First-principles data

formula & space group & case & observed & theory & remark & result \\
\hline
Cu2HgSnS4 & I-42m & - & a = 5.58 Å (tetragonal) & DFT-r2SCAN & - & lattice parameter a 5.591 Å; lattice parameter c 10.91 Å \\
tetragonal Sc₆GaN₇ & I4/mmm, #139 & point defect C(N) (site 1 of 4), C doping level: 2.86% & - & DFT-HSE06 & - & calculated gap between the highest occupied and lowest unoccupied levels 0.000 eV \\
rhombohedral ordered Mg₀.₅Hg₀.₅S (112̄0) & R3̄m, #166 & t_film = 3.9 Å & - & DFT-HSE06 & - & mean nearest-neighbour distance 2.363 Å; distance between the top and bottom atomic planes of the slab 2.423 Å; minimum interatomic distance 2.335 Å \\
monoclinic CaSb₂F₁₂ & C2, #5 & - & - & r2SCAN+D4 & - & electron effective mass m* 0.85 m_0 \\
tetragonal MgY₄Ga₃ & P4/mmm, #123 & point defect Cd(Mg), site fraction 1/4 & - & DFT-HSE06 & - & density of electronic states g(E) within roughly 0.4 eV on either side of the Fermi level 0.418 states/eV per atom \\
trigonal Cd₆SeTe₅ & P3m1, #156 & neutral point defect Vac(Cd) (site 2 of 6), 36-atom simulation cell & - & DFT (LDA) & doubtful & net μ_spin per cell 0.137 μ_B; highest spin magnetic moment among all atomic sites 0.015 μ_B \\
tetragonal LaIrRhSnP (100) & P4/nmm, #129 & t_film = 8.2 Å & - & DFT-r2SCAN & - & calculated electronic band gap 0.0 eV \\
Co2WSi2 & I4/mmm & Mo substituting for W, 1 in 5 & - & DFT-PBEsol & - & density of electronic states g(E) within roughly 0.4 eV on either side of the Fermi level 0.737 states/eV per atom \\
α-SrSiO₃ & C2/c, #15 & point defect S(O) (site 4 of 5), site fraction 1/18 & - & DFT-r2SCAN & - & substitution energy 3.2 eV \\
tetragonal FePd₆In & P4/mmm, #123 & - & - & PBEsol+DMFT & - & largest lasting magnetic moment of any d shell in the paramagnetic regime 3.016 μ_B; largest unscreened (instantaneous) d-shell local moment 3.125 μ_B \\
monoclinic Y₅HfP₆ & C2/m, #12 & - & - & r2SCAN+SOC & - & density of electronic states g(E) within roughly 0.4 eV on either side of the Fermi level 0.171 states/eV per atom \\
monoclinic Ba₂GeNAs (010) & P2₁/m, #11 & t_film = 4.2 Å & - & DFT-r2SCAN & - & E_vac − E_CBM 2.3 eV \\